First-principles data

A Cl atom (bonded to Zr, and to W of the surface; one of 3 alike) of intact adsorbed ZrCl4 on adsorbate-free W(110) (surface coverage 0.88 nm⁻²) was studied in r2SCAN+rVV10 (remark: partly dissociated, with a bond stretched by over 18%), where its Cl–Zr bond length equals 2.51 angstrom, its length of the Cl-W bond to the substrate equals 2.56 angstrom and its height along the surface normal, measured from the adsorbate-free slab's topmost heavy atom equals 2.6 angstrom.
Sn_Zn near the a-Al2O3/a-InGaZn4O7 interface (7.0 Å into the amorphous InGaZn4O7 from interface 2, at a site bonded to 4 O, Fermi level at the VBM of amorphous InGaZn4O7, against grey Sn and hcp Zn) was studied in r²SCAN (remark: one site in one model; not checked against measurements), where its ΔE_f, charge state +2 equals -2.48 eV.
oxygen vacancy near the interface of silicon (110) with SiO2 (0.1 Å into the Si from interface 1, total charge 0, reaction: Si-Si + H2 → Si-H + H-Si) was studied in RPBE (remark: one path at one site in one model; not checked against measurements), where its E_IS relative to neutral site + H2(g) equals 0.34 eV, its TS energy referenced to the separated reactants, neutral site and gas-phase H2 equals 2.54 eV and its E_FS − E(site⁰) − E(H2, gas) equals 0.24 eV.
Within harmonic transition-state theory on RPBE//rev-vdW-DF2, adsorbed Si2Cl6 → adsorbed SiCl2SiCl3 + adsorbed Cl on Co/Si-terminated CoSi(100) bearing 2.6 acac ligands per nm² (1.56 nm² cell, acac: acetylacetonate) (remark: getting through the layer probably has a higher barrier; may be too fast, as any rise to the separated fragments isn't counted; the reactant is unbound in this method, so this means little) is found to have a decadic logarithm of the forward rate coefficient in s⁻¹ at 200 °C of -11.8, a decadic logarithm of the forward rate coefficient in s⁻¹ at 300 °C of -7.7 and a decadic logarithm of the forward rate coefficient in s⁻¹ at 400 °C of -4.9.